DFT results

r²SCAN predicts that Be3ZnSTe3 (R3m) has a volume of 21.8 Å³ per atom. GGA-PBEsol gives AuZnAs (P4/nmm) a volume of 19.0 Å³ per atom. HSE gives TaSiGe (P3112) (-2.4% uniaxial strain along [0001]) a volume of 14.9 Å³ per atom. N12 gives La2RuFeSi4 (Amm2) a volume of 17.7 Å³ per atom.